DFT results

compound & symmetry & theory & formation energy per atom [eV atom⁻¹] & expt. \\
\hline
ordered WTe$_{0.5}$Se$_{1.5}$ & #160 & r²SCAN & -0.47 & - \\
TlNbO3 & P4mm & r²SCAN+rVV10 & -2.31 & - \\
CaCu$_2$O$_4$ (calcium copper oxide) & #57 & HSE & -1.23 & - \\
SrB$_{12}$O$_{19}$ & #31 & r²SCAN & -2.63 & - \\
Cu$_2$ZnIn$_2$S$_5$ (copper zinc indium sulfide) & #8 & HSE & -0.69 & - \\
In4Se5S & Imma & r²SCAN+rVV10 & -0.68 & - \\
Ta-Zn-Ga compound TaZnGa$_2$ & #123 & GGA-PBEsol & -0.11 & - \\
PaO(BO$_3$) & #2 & r²SCAN+rVV10 & -3.26 & - \\
AlAsO4 & Cmmm & r²SCAN & -2.17 & AlAsO4 (P3121): formation enthalpy -1431.1 kJ/mol (298.15 K) \\
LiSr$_2$Zn$_2$GaN$_4$ & #12 & r²SCAN & -0.56 & - \\
YSb$_3$Si$_4$As$_{16}$Te$_{12}$ & #1 & r²SCAN & -0.19 & - \\
Pb$_2$InTe$_2$Br & #71 & r²SCAN+rVV10 & -0.54 & - \\
Mg$_4$Rh$_2$CuAgSb$_4$ & #7 & r²SCAN+rVV10 & -0.43 & - \\
RaBaAlNbO6 & F-43m & r²SCAN & -3.15 & - \\
KSc3Te4 & R-3m & r²SCAN+rVV10 & -1.43 & - \\
BaLaGa$_3$O$_7$ (barium lanthanum gallium oxide) & #35 & r²SCAN & -2.67 & - \\
Ag$_8$PbMg$_{25}$In$_6$Te$_{40}$ & #81 & r²SCAN+rVV10 & -0.72 & - \\
InTe (indium telluride) & #10 & r²SCAN+rVV10 & -0.43 & InTe (I4/mcm): formation enthalpy -17.2 kcal/mol, or -0.373 eV/atom (298 K) \\
Y$_9$Hf$_2$N$_{13}$ (yttrium hafnium nitride) & #123 & r²SCAN & -1.71 & - \\
Fe$_5$Co$_6$Si (iron cobalt silicide) & #71 & r²SCAN & -0.27 & - \\
Pd$_2$Cu$_9$Au$_2$Zn$_3$Sb$_2$ & #99 & r²SCAN & -0.13 & - \\
YbNi$_4$Si (ytterbium nickel silicide) & #65 & GGA-PBEsol & -0.55 & - \\
SrHgSn$_2$P$_2$ (strontium mercury tin phosphide) & #164 & r²SCAN+rVV10 & -0.47 & - \\
Nb2Sb3S4 & P21/m & r²SCAN+D4 & -0.80 & - \\